- a-InGaZnO4 obtained at a quenching rate of 3 K ps⁻¹, O atom (bonded to 1 In, 1 Ga and 1 Zn; 3.03 Å from the defect) at an O vacancy holding two H (charge +2; as one H on metal and a hydroxyl; the missing O was bonded to 1 In, 1 Ga and 2 Zn; nearest metals Ga at 1.9 Å, Zn at 2.1 Å, Zn at 2.5 Å, In at 2.6 Å and Ga at 3.5 Å): DFT (r2SCAN) (remark: such values missed their lab check; a learned potential made the glass; includes a lasting rearrangement of the glass) ¹⁷O NMR quadrupolar coupling parameter C_Q 5.63 MHz, asymmetry parameter η of the electric field gradient tensor 0.40
- amorphous phase of In-Ga-Zn-O with 10:1:1 cation stoichiometry, O atom (bonded to 2 In and 1 Ga; 3.00 Å from the defect) at an O vacancy (charge +2; the missing O was bonded to 3 In; nearest metals In at 2.3 Å, In at 2.5 Å, In at 3.0 Å, In at 3.2 Å and In at 3.5 Å): LAK on r²SCAN geometries (remark: such values missed their lab check; a learned potential made the glass) ¹⁷O NMR quadrupolar coupling parameter C_Q 5.02 MHz